Simulation summary

When a shorted capacitor of wurtzite Al0.67Sc0.33N (0001) between Ti-ended TiN(111) electrodes (8 cation planes thick, ordered alloy with zigzag chains of the rarer cation, rock-salt TiN strained to fit the film, single domain, with 1/3 O added for each outermost cation at its top interface) is calculated with LDA on r2SCAN+rVV10 geometries (remark: not checked against measurements; the electrode is strained by up to 5.6%; an interface reacted; sensitive to spin; carriers spilled into the film in r2SCAN+rVV10, so barriers and fields reflect a pinned band edge, not the interface; such voltages were far off in lab checks, mostly with the wrong sign), the top-minus-bottom electron barrier asymmetry at D = 0, expressed as a voltage is -0.48 V.
When a ferroelectric Pca2_1 Hf₀.₅Zr₀.₅O₂(001) film sandwiched between N-terminated TiN(111) electrodes under short-circuit conditions (8 cation planes thick, ordered alloy, rock-salt TiN strained to fit the film, abrupt single-domain model, polarization counted from cubic fluorite, with 1/2 O removed for each outermost cation at its top interface) is calculated with RPBE on r2SCAN+rVV10 geometries (remark: not checked against measurements; an electrode reconstructed; such voltages were far off in lab checks, mostly with the wrong sign), the top-minus-bottom electron barrier asymmetry at D = 0, expressed as a voltage is -0.66 V.